[DFT-r2SCAN] Sr2AlRuO6 (Fm-3m): net magnetization = 0.00 T, energy gain of the FM state over the most stable alternative spin configuration = -81.5 meV per magnetic atom
[r2SCAN+U] MgMnF6 (R-3): net magnetization = 0.37 T, energy gain of the FM state over the most stable alternative spin configuration = 0.0 meV per magnetic atom
[DFT-r2SCAN] Co3Pt (Pm-3m, cubic): net magnetization = 1.53 T, energy gain of the FM state over the most stable alternative spin configuration = 165 meV per magnetic atom [expt.: Co3Pt (hexagonal, P63/mmc): saturation magnetisation 1.382 T]
[DFT-r2SCAN] K2OsTaO6 (Fm-3m, cubic): net magnetization = 0.00 T
[DFT-r2SCAN] ScFe6Ga6 (Immm, orthorhombic): net magnetization = 0.84 T, Fermi-level spin polarization magnitude = 53 %
[r2SCAN+U] Ra2CrNbO6 (Fm-3m): net magnetization = 0.00 T
[DFT-r2SCAN] Cr3S4 (I41/amd): net magnetization = 0.93 T, Fermi-level spin polarization magnitude = 100 %, energy gain of the FM state over the most stable alternative spin configuration = 46 meV per magnetic atom
[r2SCAN+U] VF3 (I4/mcm, tetragonal): net magnetization = 0.42 T, energy gain of the FM state over the most stable alternative spin configuration = 1 meV per magnetic atom
[r2SCAN+U] Mn3O5 (P-1, triclinic): net magnetization = 0.00 T
[r2SCAN+U] Fe2SiO4 (Pnma, orthorhombic): net magnetization = 0.00 T, energy gain of the FM state over the most stable alternative spin configuration = -14.5 meV per magnetic atom
[r2SCAN+rVV10] KSrTiRuO6 (F-43m, cubic): net magnetization = 0.00 T
[r2SCAN+U] Rb2LiCoF6 (Fm-3m, cubic): net magnetization = 0.00 T, energy gain of the FM state over the most stable alternative spin configuration = -1 meV per magnetic atom
[r2SCAN+rVV10] Sr2CrVO6 (Fm-3m, cubic): net magnetization = 0.00 T
[DFT-r2SCAN] Cs2MgPdBr6 (Fm-3m, cubic): net magnetization = 0.00 T
[DFT-r2SCAN] CeCoGe (P4/nmm, tetragonal): net magnetization = 0.04 T, Fermi-level spin polarization magnitude = 43 %
[r2SCAN+U] AlMoO3 (R-3, rhombohedral): net magnetization = 0.00 T
[DFT-r2SCAN] Li2CoGe (F-43m, cubic): net magnetization = 0.00 T, Fermi-level spin polarization magnitude = 0.0 %, energy gain of the FM state over the most stable alternative spin configuration = -102.6 meV per magnetic atom
[DFT-HSE06] Rb2AgFeCl6 (Fm-3m, cubic): net magnetization = 0.00 T
[r2SCAN+U] GdAlWO6 (Pc, monoclinic) (remark: the magnetic order is undecided): net magnetization = 0.78 T, energy gain of the FM state over the most stable alternative spin configuration = 0.0 meV per magnetic atom
[r2SCAN+U] CsNi2F6 (Fd-3m, cubic): net magnetization = 0.27 T, Fermi-level spin polarization magnitude = 100 %
[r2SCAN+U] CoO (P1, triclinic): net magnetization = 0.00 T
[DFT-r2SCAN] MnFe2B3 (P21/c, monoclinic): net magnetization = 1.46 T, Fermi-level spin polarization magnitude = 11 %, energy gain of the FM state over the most stable alternative spin configuration = 75 meV per magnetic atom
[DFT-r2SCAN] Li3MnFe4O8 (P1, triclinic) (remark: the magnetic order is undecided): net magnetization = 0.25 T, Fermi-level spin polarization magnitude = 50 %, energy gain of the FM state over the most stable alternative spin configuration = -280 meV per magnetic atom
[r2SCAN+rVV10] NiRe2O8 (C2/m, monoclinic): net magnetization = 0.15 T, energy gain of the FM state over the most stable alternative spin configuration = 3 meV per magnetic atom